Simulation summary

TPSS gives Ti substituting for W (site 1 of 4) in Ta2W4CN5 (P3m1) (25% Ti) an electronic density of states near the Fermi level (within about 0.4 eV) of 0.328 states/eV per atom.